First-principles data

Crystal; Symmetry; Case; Method; dNN(B), bulk, q = +3 [angstrom]; Löwdin partial charge of B in the bulk for the +3 charge state [e]
SiC; F-43m; B_i at the Si-terminated core of the 90° Shockley partial, Burgers vector 1/6⟨112⟩, line along ⟨110⟩, glide plane (111), core structure: glide set, with the double-period reconstruction, one defect per 12.3 Å of line; r2SCAN meta-GGA; 1.74; 0.20